SevenNet-l3i5 (machine-learned potential) run on GeHf₂O₈Si (I-4m2, #119) finished: energy of mixing from HfSiO4 and HfGeO4 in the I41/amd structure = 4.717 meV/atom